DFT results

When Nb-doped HfS2 (P3̅m1), 11.1% Nb_Hf, 1.7×10²¹ cm⁻³ (layered bulk crystal, periodic neutral dopants, pristine r2SCAN+rVV10 cell, no SOC) is calculated with HSE06 on r²SCAN+rVV10 geometries (remark: not checked against measurements; its carriers are neither clearly free nor bound), the calculated mean energy of the third-lowest majority-spin Nb d level in the gap (above the valence band edge) is 1.81 eV, the calculated bottom of the third-lowest majority-spin Nb d level in the gap (above the valence band edge) is 1.62 eV, the calculated top of the third-lowest majority-spin Nb d level in the gap (above the valence band edge) is 1.87 eV, the filling of the third-lowest majority-spin Nb d level in the gap is 0.0 % and the share on Nb of the third-lowest majority-spin Nb d level in the gap is 53 %.